Simulation summary

1. La3Mg7Al4 [C2/m, #12]: DFT-r2SCAN states at the Fermi level per eV per atom of its element (La 5d) 0.77, states at the Fermi level per eV per atom of its element (La 4f) 0.061, states at the Fermi level per eV per atom of its element (Al 3p) 0.37
2. W3Rh2Ir3 [Immm]: DFT-r2SCAN interband ε2 (0.5 eV) 75, interband ε2 (0.75 eV) 69, interband ε2 (1 eV) 58, interband ε2 (1.25 eV) 47, interband ε2 (1.5 eV) 45, interband ε2 (2 eV) 40
3. Zr3ZnIn [P21/m]: DFT-r2SCAN absorption of a small sphere in water (400 to 700 nm) 14 μm²/μm³, absorption of a small sphere in water (700 to 1350 nm) 5.1 μm²/μm³
4. CaNiH3BP2O10 [C2/c, #15]: r²SCAN+U Neel temperature 14 K, mean field temperature 28 K, Curie Weiss temperature -28 K, magnon bandwidth 7.3 meV, fastest magnon speed 5.1 km/s, slowest magnon speed 0.38 km/s
5. Cs2SnAs2Se9 [P21]: r²SCAN+rVV10 band centre from the valence band top (filled shells, As 4s) -10.86 eV, electrons per atom (filled shells, As 4p) 2.9, electrons per atom (filled shells, Se 4p) 4.4, band centre from the valence band top (filled shells, Se 4p) -2.62 eV
6. Pd8GeSb2 [Immm, #71]: DFT-r2SCAN unscreened plasma energy of free electrons 3.71 eV, least unscreened plasma energy over polarisations 3.37 eV, plasmonic quality −ε1/ε2 at 633 nm 0.36, sunlight absorbed by an opaque piece 38 %, daylight through a 10 nm film 26 %, width of hyperbolic range 0.00 eV
7. LaCo9Si4 [I4/mcm]: DFT-r2SCAN electrons per atom (filled shells, Si 3p) 3.1, band centre from the Fermi level (filled shells, Si 3p) -4.30 eV
8. BiNF3 [C2/c, #15]: DFT-r2SCAN electrons per atom (filled shells, Bi 6s) 1.8, band centre from the valence band top (filled shells, Bi 6s) -6.85 eV, electrons per atom (filled shells, Bi 6p) 1.0, band centre from the valence band top (filled shells, Bi 6p) -3.26 eV, electrons per atom (filled shells, N 2p) 3.0, band centre from the valence band top (filled shells, N 2p) -3.66 eV
9. GaTi2S4 [Fd-3m]: DFT-r2SCAN nearest neighbours (Ga–S) 2.30 Å, nearest neighbours (Ti–S) 2.49 Å
10. CuMgInF6 [P42nm, #102]: DFT-r2SCAN volume 13 Å³/atom
11. C20H40N4P2 [P-1, #2]: r²SCAN+rVV10 shifted to the HSE06 gap refractive index at long wavelengths 1.69, electronic permittivity 2.86, refractive index at 589 nm 1.73, birefringence at long wavelengths 0.083, birefringence at 589 nm 0.101, Abbe number 25
12. CsHg2PuCl8 [P-1]: DFT-HSE06 calculated band gap 2.8 eV
13. SrLaCoO4 [Cmcm, #63]: r²SCAN+U nearest neighbours (Co–O) 1.90 Å, nearest neighbours (La–O) 2.44 Å, nearest neighbours (Sr–O) 2.46 Å
14. Na2Ca3B5O8(SO4)2(OH)2Cl [C2/c]: DFT-r2SCAN bulk modulus 57 GPa
15. La2Ir4SbAs3 [P-4m2, #115]: DFT-r2SCAN states at the Fermi level per eV per atom of its element (La 5d) 0.45, states at the Fermi level per eV per atom of its element (La 4f) 0.11, states at the Fermi level per eV per atom of its element (Ir 5d) 0.43, states at the Fermi level per eV per atom of its element (Sb 5s) 0.050, states at the Fermi level per eV per atom of its element (Sb 5p) 0.25, states at the Fermi level per eV per atom of its element (As 4s) 0.040
16. Ag2BeSnSe4 [I-4]: r²SCAN+rVV10 electron density of states mass 0.13 m_e, effective density of conduction states at 300 K 1.2e+18 per cm³, distance to the next conduction band 1.64 eV, hole mass 0.81 m_e, hole density of states mass 1.3 m_e, effective density of valence states at 300 K 3.6e+19 per cm³
17. Eu2SiSe4 [P21/m, #11]: r²SCAN+rVV10 formation energy -1.6 eV/atom
18. VSe2O6 [P4cc]: r²SCAN+U shifted to the HSE06 gap onset of direct absorption at 1 per μm 4.37 eV, calculated onset above band gap 1.00 eV, onset of direct absorption at 10 per μm 5.17 eV, direct absorption at 589 nm 0.00 per μm, efficiency of an ideal solar cell 0.5 μm thick by direct absorption 0.5 %
19. LaCo2Zn [Pmma, #51]: DFT-r2SCAN volume 18 Å³/atom
20. C3H9ClN2O2 [P21, #4]: r²SCAN+rVV10 shifted to the HSE06 gap refractive index at 589 nm (perpendicular to the ab plane) 1.57, refractive index at 589 nm (along a) 1.63, refractive index at 589 nm (along b) 1.64
21. Sc3Ir2Si4 [Pnma, #62]: DFT-r2SCAN formation energy -1.0 eV/atom
22. Tl2HgNpCl6 [R3, #146]: DFT-HSE06 calculated band gap 2.7 eV
23. TiNb6Mn2 [C2/m, #12]: DFT-r2SCAN plasma frequency 3.35 eV, rms Fermi velocity 2.70 ×10⁵ m/s, resistivity times mean free path 13.0 ×10⁻¹⁶ Ω m², lowest plasma frequency 2.40 eV, highest plasma frequency 4.58 eV, resistivity times mean free path along best axis 7.37 ×10⁻¹⁶ Ω m²
24. NiGa2Te4 [P1, #1]: r²SCAN+rVV10 sizes of spin moments (with spin-orbit coupling, Ni) 1.11 μB
25. Sc6CuSn2 [P-62m, #189]: DFT-r2SCAN nearest neighbours (Sc–Cu) 2.68 Å, nearest neighbours (Sc–Sn) 3.04 Å
26. Zr2Ag4Zn3 [Fmmm, #69]: DFT-r2SCAN plasma frequency 3.39 eV, rms Fermi velocity 4.17 ×10⁵ m/s, resistivity times mean free path 19.7 ×10⁻¹⁶ Ω m², lowest plasma frequency 3.32 eV, highest plasma frequency 3.50 eV, resistivity times mean free path along best axis 18.9 ×10⁻¹⁶ Ω m²
27. AlCrSbO6 [P42nm]: r²SCAN+U hole mass (in the ab plane) 1.8 m_e, hole mass (along c) 2.4 m_e
28. Ca2Ag6Sn [C2/m, #12]: DFT-r2SCAN mean Bader basin volume (Ca) 15.1 Å³, mean Bader basin volume (Ag) 22.7 Å³, mean Bader basin volume (Sn) 28.9 Å³
29. Sr4ZnGa3 [Imm2, #44]: DFT-r2SCAN interband ε2 (3 eV) 6.2, interband ε2 (5 eV) 4.4
30. RbLiNbF6 [P-31c, #163]: DFT-r2SCAN formation energy -3.2 eV/atom
31. Ni4Sn3Sb9 [Cm]: DFT-r2SCAN resistivity times mean free path along worst axis 52.8 ×10⁻¹⁶ Ω m²
32. Ca2RhIr2 [Immm, #71]: DFT-r2SCAN resistivity times mean free path along worst axis 160 ×10⁻¹⁶ Ω m²